DFT results

Within PBE0-D3(BJ)//ωB97X-D3(BJ), Cl⁻ formation from gaseous ScCl3(PH3) by electron-induced ion-pair dissociation, leaving ScCl2(PH3)⁺ (remark: not checked against measurements) is found to have a thermochemical threshold at 0 K of 7.94 eV.
Within transition-state theory on ωB97M-V//r²SCAN+rVV10, the reaction O-SiMe(OMe)2* + H2O → O-SiMe(OH)(OMe)* + MeOH (co-reactant's ligand exchange; following O-H* + SiMe(OMe)3 → O-SiMe(OMe)2* + MeOH; the grafted Si is bonded to one O of the surface) on amorphous SiO2 with 4.1 OH groups per square nanometer (1.45 nm² surface cell) (remark: r2SCAN+rVV10 missed its lab check on barriers; one patch of a glass that a learned potential made) is found to have a base-10 logarithm of the rate constant (s⁻¹) at 300 °C, with the adsorbed state as the initial state of 1.6 and a base-10 logarithm of the rate constant (s⁻¹) at 400 °C, with the adsorbed state as the initial state of 3.0.
SiH3Cl(ads) → SiH2Cl(ads) + H(ads) on CoSi2(110) with mixed Co/Si termination was studied in rev-vdW-DF2 (remark: this method missed its lab check; it probably has a faster way to split; the saddle is mainly another motion than the bond's breaking), where its intrinsic activation energy of the surface step, from the adsorbed reactant equals 0.06 eV and its TS energy vs. gas-phase reactant equals -0.38 eV.
Ti-doped monoclinic ZrO2 (P21/c) with 12.5% of cation sites substituted (Zr28Ti4O64 SQS supercell, one configuration, matched to the polar phase's (111) plane at +2% biaxial strain, own lowest-energy orientation) was studied in HSE06 on r²SCAN+rVV10 geometries (remark: not checked against measurements), where its calculated Eg (counting any defect levels) equals 4.76 eV.
Within LAK + Landauer transport, an interstitial O atom at the asymmetrical (3 -4 0)/(2 -11 10) boundary of a Σ75 (52.2°) bicrystal of CsCl-type NiAl (site no. 100 of 141 in order of increasing energy from a machine-learning potential, 0.81 solutes per nm²) (remark: the same calculation in r2SCAN missed its lab check on pure metals' clean boundaries; may depend on the cell's size; may not be converged) is found to have an increase in resistance-area product over the clean boundary of 0.079 fΩ m², a RA product of 0.857 fΩ m², a mean reflection coefficient for electrons arriving from the (3 -4 0) grain of 46.6 %, a mean reflection coefficient for electrons arriving from the (2 -11 10) grain of 47.2 % and a Landauer G/A of 0.5470 ×10¹⁵ S/m².
Within ωB97M-V/C-PCM//B3LYP-D4, the aqueous cleavage of the Si-O bond of Si(OH)F2-OSiH3 (a cluster model of SiO2) by two HF (3 further explicit waters, etchant at 1 mol/L, its parts already together, associative path) (remark: this method missed its lab check) is found to have a ΔG(INT4) vs. separated reactants (adduct, 25 °C) of 17.4 kJ mol⁻¹, a G(fifth intermediate, adduct) − G(separated reactants) at 25 °C of -8.1 kJ mol⁻¹, a Gibbs energy of the sixth transition state relative to the separated reactants (Si-O breaks and H transfer, 25 °C) of 23.3 kJ/mol and a G_rel of the product complex (25 °C, reference: infinitely separated reactants) of -4.0 kJ mol⁻¹.
Within dielectric-dependent range-separated hybrid r²SCAN, free-standing single layer of 1T-SnS2 with one adsorbed fluorine atom is found to have a preferred charge state when the Fermi level lies at the middle of the band gap of 1 e, a maximum stable charge state of 1 e and a most negative stable charge state of -1 e.
Within r²SCAN+rVV10, EtSH adsorbed on Co(0001), with a full layer of H in fcc hollows (adsorbed without dissociation, 1.19/nm²) is found to have a Bader charge on the adsorbate (net, positive for electron loss) of 0.01 e, a work function shift upon adsorption of -0.02 eV and a size of the Hirshfeld-partitioned spin moment on the adsorbed species of 0.01 μB.
The Si vacancy next to an interstitial H atom (V_Si–H_i) in sinoite (disilicon dinitride oxide) (charge -3, C1 symmetry, local vibrational mode: the only one, mainly a stretch of O-H) was studied in r2SCAN meta-GGA (remark: rough, as the stretch pulls hard on its neighbours), where its harmonic vibrational frequency equals 3142 cm^-1, its ω_harm (defect H → D) equals 2296 cm^-1 and its ω_harm (¹⁶O→¹⁸O, one O at 1.00 Å from defect H) equals 3130 cm^-1.
Within rev-vdW-DF2, Ag_Si in TaSi2(10-12) (Si termination, depth 4.2 Å) is found to have a vertical offset of Ag above the highest atoms of the clean substrate of -4.06 Å, a distance of Ag from the ideal lattice position of 0.11 Å, a shortest Ag–Si distance of 2.56 Å, a shortest Ag–Ta distance of 2.75 Å, a Bader charge on Ag of -0.57 e and a maximum relaxation distance of any host atom of 0.26 Å.
Within r2SCAN meta-GGA, tantalum metal in Im-3m, #229 (sheared along [001] on (110), cell otherwise free to relax) (remark: past the first instability in r2SCAN) is found to have a ΔV/V0 at shear strain γ = 17.5% of 1.0 %, a ΔV/V0 at shear strain γ = 21% of 1.5 %, a ΔV/V0 at shear strain γ = 24.5% of 2.1 %, a ΔV/V0 at shear strain γ = 28% of 2.8 %, a ΔV/V0 at shear strain γ = 31.5% of 3.9 % and a ΔV/V0 at shear strain γ = 35% of 4.6 %.
A free-standing (110) slab, 0.64 nm thick, of AlIr in Pm-3m, #221 (thickness: 3 atomic layers, top-side adsorbate: ordered H at 7.9 atoms/nm², temperature: 300 K, transport direction: [001]) was studied in r2SCAN meta-GGA (remark: not checked against measurements), where its ballistic-limit G/W equals 7.71 G₀/nm, its conductance per unit cross-section in the ballistic limit equals 0.941 ×10¹⁵ S/m², its (G_bal/A)/(G_bal/A)_bulk equals 2.92, its σ/σ_bulk in the constant relaxation time approximation with τ = τ_bulk equals 2.26 and its ballistic conductance normalized to the clean-film value in the same crystallographic direction equals 0.880.
Within LAK, Lu8Te in P-62m, #189 (r2SCAN-optimized geometry) is found to have a ρ₀λ product along a (constant mean free path approximation) of 49.8 ×10⁻¹⁶ Ω m², a ρλ along the c axis at constant λ of 10.6 ×10⁻¹⁶ Ω m² and a ρ0λ from the directionally averaged conductivity in the constant-mean-free-path approximation of 22.4 ×10⁻¹⁶ Ω m².
Within r²SCAN-D4//ωB97X-D3(BJ), the gas-phase dissociative electron attachment e⁻ + C2N2 → NCC⁻ + N (parent molecule: cyanogen) (remark: not checked against measurements) is found to have a thermochemical threshold at 0 K of 5.42 eV.
Within r²SCAN ΔSCF on r²SCAN+rVV10 geometries, an F atom (in F3Si; bonded to Si; one of 2 alike) of reacted SiF4 (split into F3Si (on O and Zr) and F (on Zr)) on bare monoclinic ZrO2(-111) (coverage 0.75 per nm²) (remark: its lab check passed, but had no case like this; other products may be lower) is found to have a BE(F 1s) relative to E_vac of the surface prior to adsorption (single-line experimental calibration) of 692.56 eV.
Within optB88-vdW//rev-vdW-DF2, the reaction TaCp(CO)4* → TaCp(CO)3* + CO* on Al-terminated Al3Ta(110) (remark: the same calculation in rev-vdW-DF2 missed its lab check) is found to have an intrinsic activation energy of the surface step, from the adsorbed reactant of 0.21 eV and a TS energy vs. gas-phase reactant of -0.68 eV.
polar orthorhombic (Pca21) ZrO2 with Ce on 6.25% of the cation sites (Zr30Ce2O64 SQS supercell, one configuration, matched to the polar phase's (001) plane at 0% biaxial strain, own lowest-energy orientation) was studied in DFT (PBEsol) (remark: not checked against measurements), where its energy relative to the polar orthorhombic Pca2_1 film equals 0.0 meV per formula unit.
Within rev-vdW-DF2, SiHN(C(CH3)(NCH3))(CH3)* → SiN(C(CH3)(NCH3))(CH3)* + H* on the Ru/Si-terminated (110) surface of CsCl-type RuSi is found to have a breaking Si-H bond distance at the TS of 2.09 Å, an absolute value of the transition-state imaginary frequency, frozen slab of 758 cm^-1, a q_Bader(ads) at the TS of -1.35 e and a ZPE(TS) − ZPE(reactant state) of -0.11 eV.
Within r²SCAN + a Boltzmann size-effect model, niobium monosulfide in P-6m2, #187 (orientation-averaged, single crystal, diffuse surface scattering (p = 0)) (remark: not checked against measurements; its bulk resistivity comes from a calculation that missed its lab check) is found to have a thin-film resistivity at 295 K and 5 nm thickness of 28.2 micro-ohm cm, a thin-film resistivity at 295 K and 10 nm thickness of 23.8 micro-ohm cm, a thin-film resistivity at 295 K and 20 nm thickness of 21.7 micro-ohm cm and a thin-film resistivity at 295 K and 50 nm thickness of 20.5 micro-ohm cm.
Within HSE06 ΔSCF on r²SCAN+rVV10 geometries, a Cl atom (bonded to 2 Zn of the surface) of the adsorbed product of the step MoO2Cl2 → MoO2Cl* + Cl* on clean wurtzite ZnO(10-10) (coverage 0.75 × 10¹⁴ cm⁻²) (remark: its lab check passed, but had no case like this; the product may have lower forms) is found to have a BE(Cl 2p3/2) relative to E_vac of the surface prior to adsorption (single-line experimental calibration) of 203.79 eV.
An interstitial W atom (W_i) in silicon (overall spin moment 1 μB when the defect charge is +1, 0 μB when it is 0) was studied in r2SCAN meta-GGA, where its configuration-coordinate difference ΔQ between the q = +1 and q = 0 equilibrium geometries equals 0.98 amu^½ Å and its largest single-atom relaxation between charge states +1 and 0 equals 0.06 Å.
Within HSE06 on r²SCAN geometries, a Zn atom (bonded to 4 O; 2.57 Å from the defect) at interstitial H (charge +1; as a hydroxyl; nearest metals Zn at 2.4 Å, Zn at 2.4 Å, Zn at 2.6 Å, Zn at 2.7 Å and Zn at 2.7 Å) in amorphous In-Zn-O with In:Zn = 1:5 (remark: such values missed their lab check; a learned potential made the glass) is found to have a zinc-67 quadrupolar coupling C_Q of -16.4 MHz.
Within RPA+rSE@PBEsol//r²SCAN+rVV10, TiCl4 on fluorinated β-Ga2O3(010) (2.9 terminal F and 8.7 bridging F per nm²) (adsorbed without dissociation, 0.73/nm²) (remark: not checked against measurements; the surface is metastable, as it has a lower form) is found to have a ΔE_ads (negative means binding) of -1.55 eV.
SiH2I2 adsorbed on a full inhibitor layer of (dimethylamino)trimethylsilane (bound by SiMe3(NMe2) → SiC5H14N* + ½ H2; 2.0 per nm²) on pristine W(110) (1.48 nm² supercell) was studied in transition-state theory on optB88-vdW//r²SCAN+rVV10 (remark: not checked against measurements; with estimated vibrations), where its log10 k_des (k_des in s⁻¹) for desorption of the intact molecule at 250 °C equals 12.9.